Computed values

bare C54-TiSi2(001), surface Ti atom (bonded to 8 Si, and to C of the adsorbate; level with the adsorbate-free surface's top heavy atom; one of 2 alike) beside intact adsorbed C2H4, coverage 0.64 per nm²; r2SCAN on r2SCAN+rVV10 geometries (remark: the thin slab distorts; the surface is metastable, as it has a lower form); net Bader charge of the titanium atom in the ground state 1.22 e; Ti Bader charge (core-hole state, incl. hole charge) 0.82 e
TiO2(110) (rutile, clean surface), surface Ti atom (bonded to 5 O; 1.4 Å below the surface's top heavy atom; one of 6 alike); r2SCAN on r2SCAN+rVV10 geometries; net Bader charge of the titanium atom in the ground state 2.29 e
bare TiN(100), surface Ti atom (bonded to 5 N, and to O of the adsorbate; 0.1 Å below the adsorbate-free surface's top heavy atom; one of 2 alike) beside intact adsorbed MeSO3H, coverage 0.86 per nm²; r2SCAN on r2SCAN+rVV10 geometries (remark: at best metastable, as a reacted form is lower); net Bader charge of the titanium atom in the ground state 1.83 e; Ti Bader charge (core-hole state, incl. hole charge) 1.45 e; full span of initial-state Ti 2p3/2 XPS shifts within the set of like atoms (highest − lowest) 0.12 eV